DFT results

Within r²SCAN+U, the (010) surface of MnMoO4 [P-1] is found to have a surface energy per unit area of 0.26 J/m2. Within DFT (r2SCAN), the (11-21) surface of SrPd3Zn2 [P6/mmm] is found to have a surface energy per unit area of 1.19 J/m2. The (100) face of ZnGa2GeN4 [Pmn21] was studied in r²SCAN+rVV10, where its surface energy per unit area equals 2.16 J/m2. Within DFT (r2SCAN), the (11-22) face of WNiP [P-62m] (non-spin-polarized) is found to have a surface energy per unit area of 1.94 J/m2. The (211) face of stannite Cu2ZnGeTe4 was studied in r²SCAN+rVV10, where its surface energy per unit area equals 0.54 J/m2. The (10-12) face of CaPdTeO6 [P-31c] was studied in DFT (r2SCAN), where its surface energy per unit area equals 1.19 J/m2. Within r²SCAN+rVV10, the (100) face of Sm3Au3Sb4 [I-43d] is found to have a surface energy per unit area of 1.29 J/m2. Within DFT (r2SCAN), the (011) face of Ti12SnSb3 [Pmmm] is found to have a surface energy per unit area of 1.57 J/m2. Within DFT (r2SCAN), the (110) face of Y16Rh15In [Fm-3m] is found to have a surface energy per unit area of 1.30 J/m2. The (010) face of Cs2GeO2 [P-1] was studied in r²SCAN+rVV10, where its surface energy per unit area equals 0.26 J/m2. The (114) face of Mg4InGa7Sn4N16 [I-4] was studied in DFT (r2SCAN), where its surface energy per unit area equals 1.85 J/m2. Within DFT (r2SCAN), the (111) face of Hf2CuGe4 [Cmcm] is found to have a surface energy per unit area of 1.52 J/m2. Within r²SCAN+rVV10, the (100) face of silicon monosulfide [Pnma] is found to have a surface energy per unit area of 0.20 J/m2. Within DFT (r2SCAN), the (001) face of Fe5Ni6Ga [Immm] is found to have a surface energy per unit area of 2.27 J/m2. The (10-14) face of CaGdO2 [R-3m] was studied in r²SCAN+rVV10, where its surface energy per unit area equals 0.96 J/m2. The (1-20) face of BiZrO4 [P-1] was studied in r²SCAN+rVV10, where its surface energy per unit area equals 1.06 J/m2. The (011) face of AgInSeS [I212121] was studied in DFT (r2SCAN), where its surface energy per unit area equals 0.37 J/m2. The (101) face of Cu2Al2TeS3 [C2] was studied in r²SCAN+rVV10, where its surface energy per unit area equals 0.68 J/m2. The (011) face of Ti12Sn3SiO32 [C2] was studied in DFT (r2SCAN), where its surface energy per unit area equals 1.13 J/m2. Within DFT (r2SCAN), the (110) surface of SrLaCl5 [C2/c] is found to have a surface energy per unit area of 0.24 J/m2. The (511) face of La327 [Cmcm] was studied in DFT (r2SCAN), where its surface energy per unit area equals 1.18 J/m2. Within DFT (r2SCAN), the (111) face of sodalite-type tetracalcium trialuminate (remark: may be polar) is found to have a surface energy per unit area of 1.56 J/m2. Within DFT (r2SCAN), the (11-1) surface of Ag2Ga2TeS3 [C2] is found to have a surface energy per unit area of 0.38 J/m2. The (011) face of Ti4AlN2 [Cmcm] was studied in DFT (r2SCAN), where its surface energy per unit area equals 2.12 J/m2. The (011) face of Bi8NiIn3Nb4O28 [P1] was studied in DFT (r2SCAN), where its surface energy per unit area equals 0.64 J/m2. Within DFT (r2SCAN), the (311) surface of Zr2Ni3 [Fdd2] (no spin) is found to have a surface energy per unit area of 2.05 J/m2. Within r²SCAN+rVV10, the (130) face of UCl4F [I4/m] is found to have a surface energy per unit area of 0.11 J/m2. The (031) face of Li2Ag5Cd [Pbam] was studied in DFT (r2SCAN), where its surface energy per unit area equals 0.86 J/m2. The (301) surface of LaTi7Ta8C16 [P-1] was studied in DFT-PBEsol, where its surface energy per unit area equals 1.41 J/m2. Within RPBE, the (201) face of Sn4SbSe7 [Cm] is found to have a surface energy per unit area of 0.05 J/m2. Within r²SCAN+rVV10, the (010) face of HfAsTe [Immm] is found to have a surface energy per unit area of 0.75 J/m2. Within r²SCAN+rVV10, the (001) face of Ni6SnTeSe [I4mm] is found to have a surface energy per unit area of 0.66 J/m2.